compound  theory  remark  result
Os on ZnS(001)  r2SCAN with HSE06 band edges  this method failed a lab check: a barrier's change between two contacts on one III–V crystal; this method failed a lab check: a barrier's change between two nitrides or other such compounds on Si or Ge  electron barrier 1.18 eV; hole barrier 2.18 eV
film of cubic C (100) on stannite Ag2ZnSnS4 (001)  r2SCAN+rVV10  -  work of separation 1.12 J/m²; shortest distance across 2.09 Å
film of cubic BaSe (100) on cubic Lu2O3 (100)  r2SCAN+rVV10  -  work of separation 1.32 J/m²; shortest distance across 2.49 Å; interface dipole 0.938 eV
film of hexagonal MoTe2 (0001) on rhombohedral Sb2Te3 (0001)  r2SCAN+rVV10  -  work of separation 0.270 J/m²; shortest distance across 3.76 Å; interface dipole -0.0417 eV
Fd-3m PrPt2(110) on Fm-3m Li3Sb(110), fit 2  r2SCAN+rVV10  -  shortest distance across 2.49 Å; interface dipole 0.176 eV
film of cubic LiBr (110) on cubic ErNiSb (110)  r2SCAN+rVV10  -  work of separation 0.585 J/m²; shortest distance across 2.53 Å; interface dipole -0.611 eV
film of fcc Cu (100) on orthorhombic PtGe (001)  r2SCAN+rVV10  -  work of separation 2.57 J/m²; shortest distance across 2.27 Å; contact potential -0.146 eV
P63/mmc NiSb(10-11) on P21/c ZrO2(111)  r2SCAN+rVV10  -  shortest distance across 1.88 Å; interface dipole 0.323 eV
F-43m ZnS(110) on Fm-3m Mg2Ge(111), fit 3  r2SCAN+rVV10  -  work of separation 0.747 J/m²; shortest distance across 2.40 Å; interface dipole 1.57 eV
trigonal CaI2 (0001) on hexagonal WS2 (0001)  r2SCAN+rVV10 with HSE06 band edges  -  valence offset (film less substrate) -1.36 eV; conduction offset (film less substrate) 1.41 eV
Fm-3m TiN(100) on Fm-3m CaSe(100), fit 2  r2SCAN+rVV10  this method failed a lab check: work of separation  work of separation 0.586 J/m²
film of hexagonal Ru (0001) on L10 MnPt (101)  r2SCAN+rVV10  -  work of separation 4.65 J/m²; shortest distance across 2.72 Å; contact potential 0.0293 eV